- MgZn3O4 (P-43m): DFT-PBE volume 12.3 Å³/atom
- Cd5SeTe4 (I4/mmm), under 1 GPa pressure: DFT-r2SCAN relative change in volume ΔV/V0 -1.754 %